First-principles data

According to transition-state theory on HSE06-D3(BJ)//r2SCAN+rVV10 with a ωB97M-V cluster correction, the etch step (*N)SiF3 + HF(g) + H2O(g) → *NH + H2O(g) + SiF4(g) (HF breaking the last Si-N back bond, with H2O as the proton's relay; once the site has reacted with 2 HF) on OH/NH-terminated β-Si3N4(0001) (6.0 OH/nm², 6.0 NH/nm²) (1.50 nm² cell) (remark: r2SCAN+rVV10 missed its lab check on barriers; the adsorbed state has already changed a bond; the reference surface relaxed to a lower form; the surface is metastable, as it has a lower form) has a log10 of the rate constant in s⁻¹ for passage from the adsorbed state through the TS at 25 °C of -12.9, a log10 of the rate constant in s⁻¹ for passage from the adsorbed state through the TS at 250 °C of -2.4 and a log10 of the rate constant in s⁻¹ for passage from the adsorbed state through the TS at 600 °C of 3.2.

At the harmonic transition-state theory on RPBE//rev-vdW-DF2 level, the elementary step CH3NC(CH3)O* + O* → CH3C(O)NCH2* + OH* on Cu(111) shows a log10 of the site-normalized forward rate constant in s⁻¹ at unit coverages, 200 °C of 1.9, a log10 of the site-normalized forward rate constant in s⁻¹ at unit coverages, 300 °C of 3.7, a log10 of the site-normalized forward rate constant in s⁻¹ at unit coverages, 400 °C of 5.0 and a common logarithm of the rate constant of the back reaction in s⁻¹ per site, at 300 °C and unit coverages of 7.7.

At the PBEsol level, Ruddlesden-Popper-type Sr3Ti2O7 ((001) film clamped to the lattice of SrRuO3, space group I4/mmm, the ideal Ruddlesden-Popper cell's axes a ≤ b) (remark: the same calculation in r2SCAN+rVV10 missed its lab check; r2SCAN+rVV10 missed a lab check of how strain shifts anatase's soft mode) shows a fraction of the a-axis ionic permittivity due to the soft mode of 0.86 and a Δε_soft/ε_ion along b of 0.86.

At the r2SCAN ΔSCF level, a hydroxyl's O at interstitial H (charge -1; with two electrons trapped on metals) in amorphous In-Ga-Zn-O (In:Ga:Zn = 1:3:2) (remark: a learned potential made the glass; some sites may ionize in a larger cell; some sites include a lasting rearrangement of the glass; most sites are probably less stable than at charge +1) shows a dispersion (1 s.d.) of oxygen 1s core-level shifts among 33 sites of 0.48 eV.